DFT results

Within DFT-r2SCAN, tetragonal Sc2RuZnC in No. 123 is found to have an average Bader volume per Sc atom of 11.0 Å³, an average Bader volume per Ru atom of 22.0 Å³, an average Bader volume per Zn atom of 23.4 Å³ and an average Bader volume per C atom of 12.0 Å³.